Computed values

* (100) LaGa₃Al surface (I4mm), 4.5 Å thick film: r²SCAN (remark: doubtful) density of states within about 0.2 eV of the Fermi level 0.705 states/eV per atom
* PdAu6In2 (C2/m), (100) surface, 8.9 Å film: GGA-PBEsol (remark: doubtful) density of states within about 0.2 eV of the Fermi level 0.301 states/eV per atom
* SrAuCuGe₂ (I4̄m2): r²SCAN density of states within about 0.2 eV of the Fermi level 0.308 states/eV per atom
* (010) CoCu₂Al₄ surface (Cm), 5.5 Å thick film: HISS density of states within about 0.2 eV of the Fermi level 0.251 states/eV per atom, spin polarisation near the Fermi level 10.84 %, largest spin moment on one atom 1.764 μB
* (100) Zr₄CoPt surface (I422), 9.7 Å thick film: r2SCAN+rVV10 density of states within about 0.2 eV of the Fermi level 1.141 states/eV per atom
* (110) ScHf₄Rh₅ surface (P4/mmm), 6.9 Å thick film: GGA-PBEsol density of states within about 0.2 eV of the Fermi level 0.644 states/eV per atom
* Fe₃Co₂Pd (P4/mmm): HSE density of states within about 0.2 eV of the Fermi level 0.208 states/eV per atom, spin polarisation near the Fermi level -9.43 %, largest spin moment on one atom 3.433 μB
* (101̄0) Mg₃ZnAl₃Ge₂ surface (P6̄2m), 17.5 Å thick film: vdW-DF-cx density of states within about 0.2 eV of the Fermi level 0.300 states/eV per atom
* (101̄1) Mg₂LaAs₂ surface (P3̄m1), 10.0 Å thick film: MS0 density of states within about 0.2 eV of the Fermi level 0.426 states/eV per atom
* TaMo3C2N2 (P-6m2), (11-20) surface, 7.2 Å film: optB88-vdW density of states within about 0.2 eV of the Fermi level 0.486 states/eV per atom
* MgAgBi, slab cut parallel to the (110) plane, ~12 Å thick: optB88-vdW density of states within about 0.2 eV of the Fermi level 0.218 states/eV per atom
* Ba₂IrO₃ (Immm): GGA-PBEsol density of states within about 0.2 eV of the Fermi level 0.256 states/eV per atom